NbCr₂MnO₈ (Cm) by hybrid DFT (HSE06) (remark: doubtful: it includes the strain energy of another functional's geometry) -> formation energy -2.10 eV per atom
BiAs₇O₁₂ (P1) by r²SCAN+D3(BJ) -> formation energy -1.27 eV per atom
Cu₃CdO₄ (R3̄m) by DFT (r2SCAN) -> formation energy -0.70 eV per atom
Ca₂ScRuO₆ (C2/m) by MACE-MPA-0 (machine-learned potential) -> formation energy -2.61 eV per atom
La₄SnAsTe₂ (P2/m) by MACE-MPA-0 (machine-learned potential) -> formation energy -1.44 eV per atom
1T-GeS₂ (P3̄m1) by rev-vdW-DF2 -> formation energy -0.33 eV per atom; vs experiment: GeS2 (phase not stated): formation enthalpy -0.4332 eV/atom (298 K)
Co₅Pt₆ (Immm) by TM (remark: doubtful: it includes the strain energy of another functional's geometry) -> formation energy 0.04 eV per atom
C₈H₁₈N₂Se₄ (C2/m) by HSE06+D3(BJ) (remark: doubtful: it includes the strain energy of another functional's geometry) -> formation energy -0.07 eV per atom
NbWPtCu (Pmm2) by DFT (LDA) -> formation energy -0.11 eV per atom
WP (P6₃/mmc) by MACE-MPA-0 (machine-learned potential) -> formation energy 0.25 eV per atom
Zr₂V₄TaMoGe₄ (I4mm) by PET-OMAD-S (machine-learned potential) -> formation energy -0.54 eV per atom
HfSnS2Se2 (Cm) by SCAN+rVV10 (remark: doubtful: it includes the strain energy of another functional's geometry) -> formation energy -0.96 eV per atom
HfIrSb (P4̄2m) by DFT (LDA) (remark: doubtful: it includes the strain energy of another functional's geometry) -> formation energy -0.66 eV per atom
Hf₂PdO (Cmcm) by DFT-PBEsol -> formation energy -1.55 eV per atom
Ag₃AuCd₂Ge₂S₄Se₄ (C2) by PET-MAD-S 1.6 (machine-learned potential) -> formation energy -0.38 eV per atom
Nb₆NiGa (Pm3̄) by SevenNet-0 (machine-learned potential) -> formation energy -0.10 eV per atom
Mn₂Ni₅Si (Pbam) by DFT (r2SCAN) -> formation energy -0.36 eV per atom
BaGe₆ (Cmcm) by DFT-PBEsol -> formation energy -0.21 eV per atom
Ba₃SeO₆ (R3̄) by AM05 (remark: doubtful: it includes the strain energy of another functional's geometry) -> formation energy -2.02 eV per atom
Zr3PO (R-3) by hybrid DFT (HSE06) (remark: doubtful: it includes the strain energy of another functional's geometry) -> formation energy -1.61 eV per atom
Sc2Ti3N4 (P-3m1) by SevenNet-0 (machine-learned potential) -> formation energy -1.70 eV per atom
AgAlTiSe₄ (I4̄) by DFT (LDA) -> formation energy -0.67 eV per atom
Nb2MoSe8 (C2/m) by WC (remark: doubtful: it includes the strain energy of another functional's geometry) -> formation energy -0.23 eV per atom
WZnAl₂ (Pmm2) by vdW-DF-cx -> formation energy -0.01 eV per atom
Cd₃Hg₄S₃Se₄ (R3m) by DFT-PBEsol -> formation energy -0.25 eV per atom
Zr₂TiWN₄ (C2/m) by DFT (r2SCAN) -> formation energy -1.48 eV per atom
ScHfPb (P4/nmm) by hybrid DFT (HSE06) (remark: doubtful: it includes the strain energy of another functional's geometry) -> formation energy -0.40 eV per atom
SnGe3Pb10 (R3m) by PET-MAD-S 1.6 (machine-learned potential) -> formation energy 0.21 eV per atom
La₃MnSb₅ (P6₃/mcm) by PET-OMat-S (machine-learned potential) -> formation energy -0.84 eV per atom
CuPdAu₇ (P3̄1m) by DFT (LDA) (remark: doubtful: it includes the strain energy of another functional's geometry) -> formation energy 0.02 eV per atom
SrMgPF (P4/nmm) by DFT (LDA) -> formation energy -2.19 eV per atom
Mg₂PbZn₂Te₅ (I4̄m2) by hybrid DFT (HSE06) -> formation energy -0.67 eV per atom